bare Co(0001) slab, reaction [C5H14NSi]* + CoCp2 → C5H5* + [C5H14NSi]Co(C5H5)* (CoCp2 = bis(cyclopentadienyl)cobalt) at a full inhibitor layer of (dimethylamino)trimethylsilane (bound by SiMe3(NMe2) → SiC5H14N* + ½ H2; 2.0 per nm²), less one molecule per cell,, lateral cell area: 1.47 nm² by rev-vdW-DF2//r²SCAN+rVV10 (remark: not checked against measurements; from a constrained structure, not a true saddle) => ETS relative to the separated reactants 1.83 eV, reaction barrier from the adsorbed state 2.97 eV
pristine (010) facet of Pnma NiSi (smallest lattice constant b), C atom (in C2H5; bonded to 3 H and C; one of 2 alike) of reacted GaEt3 (split into C2H5Ga (on Ni) and 2 × C2H5 (on Si)), adsorbed at a surface density of 0.89 × 10¹⁴ per cm² by PBEsol ΔSCF on r²SCAN+rVV10 geometries (remark: its lab check passed, but had no case like this; the thin slab distorts; the surface is metastable, as it has a lower form; other products may be lower) => C 1s XPS peak position on a Fermi-referenced binding-energy scale calibrated with one measured line 284.39 eV